Calculated properties

According to PBE, rhombohedral RbLaS2 in #166 has a cell length a of 4.325 Å, a c-axis length of 23.05 Å, a density of 3.850 g/cc, a mean nearest-neighbour distance of 3.044 Å, a shortest La–X distance (X in the first shell) of 2.921 Å and a maximum first-shell La–neighbour separation r_max of 2.921 Å. Measurements on it find a = 4.292, c = 22.89 Å (α-NaFeO2 type, X-ray diffraction).